We ran HSE06 on the (11-20) surface of MnFeNi2 in R3m (6.1 Å film) (remark: doubtful: the result may owe much to the strain of another method's geometry) and found that its total magnetic moment per atom is 2.12 μB/atom.